First-principles data

WZ indium(III) phosphide was studied in r²SCAN+rVV10, where its nearest-neighbour bond length d(In–P) equals 2.55 Å.
monoclinic Ti5TaC6 [C2/m, No. 12] was studied in DFT (r2SCAN), where its nearest-neighbour bond length d(Ti–C) equals 2.16 Å and its nearest-neighbour bond length d(Ta–C) equals 2.18 Å.